Simulation summary

When NH$_{2}$NH on the (110) surface of molybdenum precovered with 6.2 oxygen atoms per nm² (lateral cell area: 1.12 nm²) is calculated with rev-vdW-DF2, the smallest bond length between N of the adsorbate and Mo of the surface is 2.12 Å, the d_N–H of the adsorbed species is 1.03 Å and the d_N–N of the adsorbed species is 1.45 Å.
When one impact of a neutral 25 eV Ar atom on rearranged amorphous Si$_{3}$N$_{4}$ with NH$_{2}$ and NH groups (incident along the normal, on a line that passes 1.12 Å from N 4.2 Å below the top and 0.41 Å from Si 5.2 Å below the top, slab at 0 K, at the moment of the greatest force on the projectile) is calculated with r2SCAN meta-GGA (remark: not checked against measurements; one trajectory, not a mean; a learned potential made the glass), the potential energy change ΔE$_{pot}$ from the resting slab and far-off projectile is 8.36 eV.
When a freestanding (011)-oriented monoclinic Hf$_{0.5}$Zr$_{0.5}$O$_{2}$ (P21/c) thin film with a thickness of 8 cation layers (ordered in alternate Hf and Zr planes, both in-plane lattice constants strained by -1.5%, zero adsorbate coverage) is calculated with one-shot HSE06 on r²SCAN+rVV10 orbitals and geometries (remark: this method missed its lab check; the k-mesh can miss a band edge), the IE from the bulk valence band edge (higher-E$_{vac}$ face) is 8.09 eV and the bulk-referenced IP of the surface with the lower vacuum energy is 7.96 eV.
We ran r2SCAN meta-GGA on P42/nmc-phase ZrO$_{2}$ whose cation sites are 6.25% Y and whose O sites are 1.56% vacant, the vacancies compensating the dopant (-2% biaxial strain relative to the polar phase's (111) plane, lowest-energy orientation for this phase, one Zr$_{30}$Y$_{2}$O$_{63}$ SQS cell) (remark: not checked against measurements) and found that its shortest cell edge in the pseudocubic setting is 5.095 Å, its intermediate-length cell edge in the pseudocubic setting is 5.106 Å and its maximum pseudocubic lattice parameter is 5.228 Å.
We ran RPBE on r²SCAN geometries on a Co substitutional on Si (CoSi) in pentatitanium trisilicide (P6$_{3}$/mcm) and found that its μ(Co) is 0.0 μB.
We ran transition-state theory on rev-vdW-DF2//r²SCAN+rVV10 on the reaction HfCl4 → HfCl3* + Cl* at a full inhibitor layer of 3-hexyne (bound by hexyne → C6H9* + ½ H2; 2.7 per nm²) on bare Cu(111) surface (A = 1.48 nm², P = 10 Pa) (remark: not checked against measurements; the inhibitors move aside, over an unknown barrier; the product can fall back, so it assumes a further step that takes 1 s; with estimated vibrations) and found that its log10(r$_{net}$ / s⁻¹) per site at 150 °C, competing reactions neglected is -8.9, its log10(r$_{net}$ / s⁻¹) per site at 250 °C, competing reactions neglected is -9.6 and its log10(r$_{net}$ / s⁻¹) per site at 350 °C, competing reactions neglected is -9.9.
We ran rev-vdW-DF2//r²SCAN+rVV10 on the ligand transfer F* + AlCl3 → Cl* + AlFCl2, which hands Cl to a top Zr atom (originally bonded to 6 F) on (100) crystal plane of beta-phase ZrF$_{4}$, as a surface (A = 1.54 nm² per surface cell) (remark: not checked against measurements) and found that its ΔE$_{ads}$ before reaction (negative if bound) is -1.32 eV, its E$_{rxn}$, isolated reactants to isolated products is 0.03 eV, its reaction energy with products still adsorbed, relative to the separated reactants is -1.40 eV and its energy change on desorption of the gaseous product is 1.43 eV.
We ran r²SCAN on r²SCAN+rVV10 geometries on an O atom (in C2H8GaHfO3; bonded to H and Hf; accepting an H bond from O) of the adsorbed product of the step Hf-O-H* + GaMe3 → Hf-O-GaMe2* + CH4 (earlier: HfCl4 binds at O-H and loses Cl as HCl, then H2O replaces the grafted group's Cl with OH, releasing HCl (three times)) on low-cristobalite SiO$_{2}$ (101) facet terminated by single silanols at 4.9/nm² (surface coverage 0.61 nm⁻²) (remark: the product may have lower forms) and found that its Bader charge on O in the ground state is -1.31 e, its Bader charge on core-ionised O, counting the hole's positive charge is -0.77 e and its number of electrons gained by the adsorbate on core-hole formation from Bader analysis, which overestimates the charge transfer is 0.16.
We ran PBE0-D3(BJ)/SMD//B3LYP-D4 on Si–Si bond rupture in aqueous medium with HF as the etching species (silicon represented by the cluster Si(SiH$_{3}$)F$_{2}$–SiH$_{3}$) (microsolvated by 3 extra waters, 1 mol/L etchant, associative route) (remark: this method missed its lab check; the change with temperature is unreliable) and found that its decadic logarithm of the Eyring–Polanyi rate per bond in s⁻¹ at 80 °C with etchant at 1 mol dm⁻³ is -0.1.
When an O atom (bonded to 1 In and 2 Ga; 3.20 Å from the defect) at an O vacancy holding one H (charge -1; as H on metal; the missing O was bonded to 2 In and 1 Ga; nearest metals Ga at 2.1 Å, Ga at 2.3 Å, In at 2.6 Å, In at 2.8 Å and In at 3.5 Å) in a-InGaZnO$_{4}$ is calculated with r2SCAN meta-GGA (remark: not checked against measurements; a learned potential made the glass; it may ionize in a larger cell; metals trap two of the electrons, and in HSE06 such forms are almost never as stable as charge +1; without the cell's charged background, about 0.2 eV higher per unit of positive charge; with the core hole its sign may differ), the initial-state O 1s core-level binding energy shift relative to the O average in the defect-free film is 0.11 eV and the initial-state O 1s core-level binding energy shift relative to the same atom in the defect-free structure is -0.14 eV.
We ran optB88-vdW//rev-vdW-DF2 on cyclo[CH2CH2CH2CH2CH2] adsorbed on Ir(211) (remark: the same calculation in rev-vdW-DF2 missed its lab check on binding energies) and found that its harmonic-oscillator adsorption free energy at 10 Pa, 200 °C is 0.31 eV, its harmonic-oscillator adsorption free energy at 10 Pa, 300 °C is 0.56 eV and its harmonic-oscillator adsorption free energy at 10 Pa, 400 °C is 0.79 eV.
When FE Hf$_{0.5}$Zr$_{0.5}$O$_{2}$(111) (Pca2_1) between N-terminated VN(111) plates with no voltage across them (abrupt monodomain MFM stack, ordered alloy of 6 cation layers, rs-VN strained to the ferroelectric's lattice, P with respect to cubic fluorite) is calculated with LDA on r²SCAN+rVV10 geometries (remark: the same calculation in r2SCAN+rVV10 missed its lab check; the electrode is strained by up to 6.9%; an electrode reconstructed; includes any change in the interface's bonding), the Φ$_{n}$(P away from electrode) − Φ$_{n}$(P toward electrode) is 0.11 eV.
We ran B2GP-PLYP-D3(BJ)//ωB97X-D3(BJ) on the gas-phase dissociative electron attachment e⁻ + SeCl4 → SeCl3 + Cl⁻ (remark: not checked against measurements) and found that its thermochemical threshold at 0 K is -1.69 eV.
When *SiBrCl → *SiCl + *Br on t-MoSi$_{2}$(112) (tetragonal phase, Si-terminated) is calculated with harmonic transition-state theory on optB88-vdW//rev-vdW-DF2 (remark: the same calculation in rev-vdW-DF2 missed its lab check on barriers), the decadic logarithm of the forward rate coefficient in s⁻¹ at 200 °C is 10.4, the decadic logarithm of the forward rate coefficient in s⁻¹ at 300 °C is 10.8 and the decadic logarithm of the forward rate coefficient in s⁻¹ at 400 °C is 11.0.
When SiH$_{3}$N(CH$_{3}$)$_{2}$(a) → N(CH$_{3}$)$_{2}$(a) + SiH$_{3}$(a) at the Si-terminated CoSi$_{2}$(111) surface is calculated with harmonic transition-state theory on rev-vdW-DF2 (remark: this method missed its lab check on barriers; the surface itself rearranges; only an estimate, as no saddle converged), the decadic logarithm of the forward rate coefficient in s⁻¹ at 200 °C is 6.2, the decadic logarithm of the forward rate coefficient in s⁻¹ at 300 °C is 7.4, the decadic logarithm of the forward rate coefficient in s⁻¹ at 400 °C is 8.3, the log10(k$_{rev}$/s⁻¹) at 300 °C, per site at unit coverages is 2.5 and the log10 γ at 300 °C, γ = reaction probability per gas-surface collision is -2.6.
When the etch step HCl(g) → Cl (on 3 Ti) + H (on 3 Ti) (HCl breaking its H-Cl bond) on bare Ti(0001) surface (A = 1.19 nm² per surface cell) is calculated with r²SCAN+rVV10 (remark: not checked against measurements; r2SCAN+rVV10's magnetism here may be an artefact), the reaction energy from the separated reactants to the product is -4.15 eV.
When an F atom (in F5Mo; bonded to Mo, and to Rh of the surface; F-Mo 2.04 Å, F-surface Rh 2.23 Å; one of 2 alike) of the adsorbed product of the step MoF6 → MoF5* + F* on pristine Rh(111) (surface coverage 1.01 nm⁻²) is calculated with r²SCAN ΔSCF on r²SCAN+rVV10 geometries (remark: not checked against measurements; the product may have lower forms), the F 1s BE shift (after adding the work function of the surface without adsorbates, reference: F attached to Mo in MoF$_{6}$ vapor) is -4.83 eV, the initial-state component of the F 1s binding energy shift with respect to F bound to Mo in gaseous MoF$_{6}$, vacuum-referenced by adding the adsorbate-free surface's work function is -1.98 eV and the electronic relaxation part of the work-function-corrected fluorine 1s XPS shift vs. F attached to Mo in MoF$_{6}$ vapour (Φ of the adsorbate-free surface added) is -2.85 eV.
We ran scalar-relativistic CCSD(T) on a pair of neutral Be and Se atoms in vacuum (state: lowest found, energy reference: free atoms) (remark: not checked against measurements) and found that its E$_{int}$ at R = 0.8 Å is 68.26 eV, its E$_{int}$ at R = 0.9 Å is 44.82 eV, its E$_{int}$ at R = 1 Å is 29.51 eV, its E$_{int}$ at R = 1.1 Å is 18.77 eV, its E$_{int}$ at R = 1.2 Å is 11.12 eV and its E$_{int}$ at R = 1.3 Å is 5.782 eV.
We ran ωB97X-D3(BJ) on gaseous Ni(CO)3(CNMe)⁻ (doublet, anion of: tricarbonyl(methyl isocyanide)nickel) (remark: the ion is at best metastable) and found that its Hirshfeld charge q(Ni) is -0.12 e, its minimum Hirshfeld charge on a single CO ligand is -0.15 e, its most positive Hirshfeld charge on a single CO ligand is -0.13 e, its Hirshfeld charge on the methyl isocyanide ligand is -0.44 e, its Hirshfeld N$_{α}$ − N$_{β}$ for the Ni atom is 0.06 and its Hirshfeld spin population per carbonyl ligand (minimum value) is 0.07.
We ran HSE06 hybrid DFT on an O vacancy near the interface of Al2O3 on GaN(0001) (1.1 Å into the amorphous Al2O3 from interface 1, the Ga face, (0001), of GaN against Al2O3, total charge +1, reaction: H in the O vacancy → the vacancy + H on a nearby anion) (remark: one path at one site in one model; not checked against measurements) and found that its activation energy of the forward reaction is 1.90 eV, its reverse reaction barrier is 0.69 eV and its reaction energy (negative = exothermic) is 1.20 eV.
When the gas-phase reaction Al(Me-amd)(C2H5)2 → AlH(Me-amd)(C2H5) + C2H4 (Me-amd: N,N'-dimethylacetamidinate) is calculated with r²SCAN-D4//PBE0-D3(BJ) (remark: the same calculation in ωB97M-V missed its lab check), the heat of reaction, ΔH, at 298 K is 126.4 kJ/mol.
We ran LAK on r²SCAN geometries on a Zn atom (with a share of the trapped electrons; neighbours O at 1.91, 2.02 and 2.07 Å; nearest metal Zn at 2.58 Å; 1.79 Å from the defect) at an O vacancy (charge 0; the missing O was bonded to 1 In and 3 Zn; nearest metals Zn at 1.7 Å, Zn at 1.8 Å, Zn at 2.1 Å, In at 2.2 Å and Zn at 2.9 Å) in amorphous In-Zn oxide (In:Zn = 1:5) (remark: such values missed their lab check; a learned potential made the glass; it may ionize in a larger cell) and found that its ⁶⁷Zn NQCC (C_Q) is -16.9 MHz and its asymmetry η$_{Q}$ of the quadrupole coupling tensor is 0.60.
We ran HSE06 + Boltzmann transport with a constant mean free path on Cu$_{2}$As (copper arsenide) (P4/nmm) (at the r2SCAN equilibrium geometry) (remark: the same calculation in r2SCAN missed its lab check) and found that its weak-field ordinary Hall coefficient at 295 K with the magnetic field along the a axis is 0.303 ×10⁻¹⁰ m³/C, its low-field ordinary Hall coeff. (295 K, B ∥ c, n-type negative) is 1.60 ×10⁻¹⁰ m³/C and its direction-averaged ordinary low-field Hall coefficient R$_{H}$ at 295 K (negative for electrons) is 0.735 ×10⁻¹⁰ m³/C.
When the dissociation of adsorbed CH$_{3}$C into adsorbed CH$_{2}$C and H on the N/Ti-terminated TiN(100) surface is calculated with harmonic transition-state theory on optB88-vdW//rev-vdW-DF2 (remark: the same calculation in rev-vdW-DF2 missed its lab check on barriers; the saddle has no imaginary mode on a rigid slab), the decadic logarithm of the forward rate coefficient in s⁻¹ at 200 °C is 3.3, the decadic logarithm of the forward rate coefficient in s⁻¹ at 300 °C is 4.8, the decadic logarithm of the forward rate coefficient in s⁻¹ at 400 °C is 5.9 and the log10(k$_{rev}$/s⁻¹) at 300 °C, per site at unit coverages is 8.5.
When Ge-Si bond breaking by acid hydrolysis (H$_{3}$O⁺, aqueous) in the GeH$_{2}$(SiH$_{3}$)-SiH$_{3}$ cluster model of SiGe (3 extra explicit H2O, [etchant] = 1 M, direct route, no adduct) is calculated with ωB97M-V/SMD//B3LYP-D4 (remark: this method missed its lab check; ωB97M-V's barriers for Ge and SiGe are far above those from measured etch rates), the ΔG‡(25 °C, largest rise from reactants or any earlier minimum) is 204.9 kJ/mol, the decadic logarithm of the Eyring–Polanyi rate per bond in s⁻¹ at 25 °C with etchant at 1 mol dm⁻³ is -23.1 and the log k$_{2}$ (Eyring, per bond, k$_{2}$ in M⁻¹ s⁻¹, 25 °C, infinite dilution) is -23.1.
When the reaction Me-amd* → CH3NC(CH3)NCH2* + H* on Ni-terminated δ-Ni2Si(100) (axes b < a < c) (Me-amd: N,N'-dimethylacetamidinate) is calculated with RPBE//rev-vdW-DF2 (remark: not checked against measurements), the reaction energy for separately adsorbed reactants and products is 0.27 eV.
We ran RPBE on r²SCAN+rVV10 geometries on 1T-TiS$_{2}$ monolayer, free-standing, with adjacent upper-face and lower-face S vacancies at minimum separation and one Mn atom (remark: the same calculation in r2SCAN+rVV10 missed its lab check; includes a lasting relaxation of the sheet; the empty opening is metastable) and found that its E$_{b}$ at the lowest-energy site, relative to the free atom (positive = bound) is 2.74 eV, its penetration transition-state energy vs. free atom is -1.84 eV, its energy of the lowest-energy site referenced to the adatom on the pristine sheet is 0.28 eV and its transition-state energy of through-layer migration, adatom on the pristine layer as reference is 1.18 eV.
When AgCdSb (silver cadmium antimonide) (F$\bar{4}$3m) (at the r2SCAN equilibrium geometry) is calculated with LAK (remark: without dispersion, so weakly bound layers or chains may lie too far apart), the ⟨v$_{F}$⟩ is 8.85 ×10⁵ m/s.
When a Li substitutional on Si (LiSi) in 4H-carborundum (P6$_{3}$mc) (4H, Si(k) site, q = -3, defect concentration 1×10²⁰ cm⁻³, free-carrier scattering neglected, directionally averaged) is calculated with HSE06 (partly with r²SCAN force constants) + T-matrix and Boltzmann transport (remark: the same calculation in r2SCAN missed its lab check on dopants that give free carriers; the defect's scattering is probably a little low), the lattice contribution to thermal conductivity at 300 K including boundary scattering with L$_{b}$ = 20 nm is 27.6 W m⁻¹ K⁻¹, the lattice contribution to thermal conductivity at 300 K including boundary scattering with L$_{b}$ = 100 nm is 66.2 W m⁻¹ K⁻¹ and the lattice contribution to thermal conductivity at 300 K including boundary scattering with L$_{b}$ = 1000 nm is 146 W m⁻¹ K⁻¹.
We ran ωB97M-V without VV10//ωB97X-D3(BJ) on gaseous MoCl4 (name: molybdenum tetrachloride) (remark: not checked against measurements) and found that its mean static electronic polarisability is 15.2 Å^3.
We ran r2SCAN meta-GGA on an O atom (bonded to 2 In and 2 Zn; 3.80 Å from the defect) at an O vacancy (charge +2; the missing O was bonded to 2 Ga and 1 Zn; nearest metals Zn at 2.0 Å, Ga at 2.2 Å, Ga at 2.3 Å, Ga at 2.5 Å and Ga at 3.3 Å) in amorphous In-Ga-Zn oxide (In:Ga:Zn = 2:1:1) (remark: such values missed their lab check; a learned potential made the glass) and found that its ¹⁷O quadrupole coupling C_Q (eQV_zz/h) is -0.86 MHz and its asymmetry η$_{Q}$ of the quadrupole coupling tensor is 0.68.
We ran scalar-relativistic Hartree-Fock on a pair of neutral Li and S atoms in vacuum (collision: head-on, energy: CM frame, electronic state: lowest found) (remark: not checked against measurements) and found that its internuclear separation at closest approach for E = 1000 eV is 0.2222 Å and its internuclear separation at closest approach for E = 3000 eV is 0.1158 Å.